MgO in the rock-salt structure with Be occupying 12 of the 16 Mg sites in the cell, lowest-energy configuration found, relaxed to zero stress, space group C2/m | r²SCAN+rVV10 (remark: not checked against measurements; the rock-salt cell is probably only metastable; the structure is a saddle, not a minimum) | mean beryllium–ligand distance: 1.743 Å | smallest nearest-neighbor distance around Be: 1.605 Å | effective coordination number (ECoN) of Be: 4.3 | largest beryllium shift from the ideal position: 0.48 Å | mean magnesium–ligand distance: 2.022 Å | smallest nearest-neighbor distance around Mg: 1.958 Å